Simulation summary

r²SCAN with spin–orbit coupling run on orthorhombic BaPtAs2 (Cmcm, no. 63), structure optimized with r2SCAN, axes chosen so that b > a > c finished: ballistic conductance per area (across the (001) plane) = 0.363 ×10¹⁵ S/m², ballistic conductance per area (across the (100) plane) = 0.336 ×10¹⁵ S/m², ballistic conductance per area (across the (010) plane) = 0.165 ×10¹⁵ S/m², ballistic conductance per area (across the (110) plane) = 0.328 ×10¹⁵ S/m², ballistic conductance per area (across the (101) plane) = 0.373 ×10¹⁵ S/m², ballistic conductance per area (across the (011) plane) = 0.355 ×10¹⁵ S/m²
PBEsol run on Hf0.5Zr0.5O2 (polar orthorhombic Pca2₁) doped with La on 6.25% of the cation sublattice and charge-balanced by vacancies on 1.56% of O sites, Hf15Zr15La2O63 SQS supercell, one configuration, matched to the polar phase's (001) plane at -3% biaxial strain, own lowest-energy orientation (remark: not checked against measurements) finished: energy relative to the polar Pca21 film = -54.1 meV per formula unit